First-principles data

H interstitial near the Al2O3–Ge(001) interface, 1.8 Å into the amorphous Al2O3 from interface 1, the upper (001) face of Ge against Al2O3, bonded to 1 O at charge +1, bonded to 1 O at charge -1 by DFT-HSE06 (remark: one site in one model; the H stays a proton, with its electrons on the stack's own atoms; this method missed its lab check; includes rebonding) -> ΔQ between the relaxed geometries of charge states +1 and -1 17.2 amu^½ Å